DFT results

## trigonal CaZrWO₆ in No. 149
r2SCAN meta-GGA results
G_VRH: 53.12 GPa
E_Hill: 137.3 GPa
second-order elastic constant C11: 263.1 GPa
second-order elastic constant C12: 135.3 GPa
second-order elastic constant C13: 58.28 GPa
second-order elastic constant C33: 105.8 GPa

## orthorhombic CdHgZn₂S₄ in No. 40
Stillinger-Weber (force field) results
G_VRH: 29.35 GPa
E_Hill: 77.84 GPa
maximum zone-centre phonon frequency ω_max of the modelled cell: 449.3 1/cm
relative energy vs. I4̄ ordering: 6.133 meV per atom
Poisson's ratio ν_H in the Hill approximation: 0.326
isotropic aggregate V_P: 4.618 km s⁻¹

## tetragonal ScOs₂Ge₂ in No. 139
MACE-MPA-0 (machine-learned potential) results
G_VRH: 35.69 GPa
E_Hill: 99.51 GPa
second-order elastic constant C11: 203.6 GPa
second-order elastic constant C12: 113.5 GPa
second-order elastic constant C13: 141.4 GPa
second-order elastic constant C33: 222.9 GPa

## Al6PAs5 in R3
GFN1-xTB (tight binding) results
G_VRH: 29.75 GPa
E_Hill: 77.80 GPa
second-order elastic constant C11: 109.8 GPa
second-order elastic constant C12: 52.43 GPa
second-order elastic constant C13: 36.78 GPa
second-order elastic constant C33: 136.0 GPa

## trigonal diphosphorus triselenide in No. 164
vdW-DF3-opt2 results
G_VRH: 21.99 GPa
E_Hill: 56.17 GPa
second-order elastic constant C11: 122.0 GPa
second-order elastic constant C12: 32.87 GPa
second-order elastic constant C13: 16.22 GPa

## tetragonal HfGeN₂O in No. 107
SevenNet-0+D3(BJ) (machine-learned potential) results
G_VRH: 36.44 GPa
E_Hill: 100.7 GPa
second-order elastic constant C11: 170.3 GPa
second-order elastic constant C12: 136.7 GPa
second-order elastic constant C13: 105.2 GPa
second-order elastic constant C33: 249.3 GPa

## rhombohedral Mn₂Co₄AlSn in No. 166
PET-OMat-S (machine-learned potential) results
G_VRH: 93.47 GPa
E_Hill: 238.1 GPa
second-order elastic constant C11: 320.4 GPa
second-order elastic constant C12: 110.2 GPa
second-order elastic constant C13: 95.53 GPa
second-order elastic constant C33: 333.1 GPa

## rhombohedral Pb₅S₃SeTe in No. 160
SevenNet-l3i5 (machine-learned potential) results
G_VRH: 22.81 GPa
E_Hill: 58.98 GPa
second-order elastic constant C11: 75.71 GPa
second-order elastic constant C12: 28.88 GPa
second-order elastic constant C13: 37.69 GPa
second-order elastic constant C33: 66.90 GPa

## Ba2Pd6SiAs in R-3m
PET-OMat-S (machine-learned potential) results
G_VRH: 23.00 GPa
E_Hill: 63.16 GPa
second-order elastic constant C11: 126.8 GPa
second-order elastic constant C12: 69.04 GPa
second-order elastic constant C13: 62.86 GPa
second-order elastic constant C33: 108.5 GPa

## Hg6SSe2Te3 in Pmm2, on the lattice of Cd6SSe2Te3
Stillinger-Weber (force field) results
G_VRH: 15.88 GPa
E_Hill: 42.92 GPa
Poisson's ratio ν_H in the Hill approximation: 0.351
isotropic aggregate V_P: 2.916 km s⁻¹
speed of sound (shear waves, polycrystal): 1.397 km s⁻¹
θ_D from the mean sound velocity: 150.2 K

## tetragonal Rb₂AgHoF₆ in No. 123
SevenNet-0 (machine-learned potential) results
G_VRH: 13.91 GPa
E_Hill: 36.77 GPa
maximum zone-centre phonon frequency ω_max of the modelled cell: 511.6 1/cm
relative energy vs. I4/m ordering: 42.65 meV per atom
Poisson's ratio ν_H in the Hill approximation: 0.322
isotropic aggregate V_P: 3.401 km s⁻¹

## tetragonal ZrCu₆Al in No. 123
MACE-MPA-0 (machine-learned potential) results
G_VRH: 32.88 GPa
E_Hill: 90.96 GPa
second-order elastic constant C11: 181.4 GPa
second-order elastic constant C12: 80.46 GPa
second-order elastic constant C13: 126.6 GPa
second-order elastic constant C33: 140.8 GPa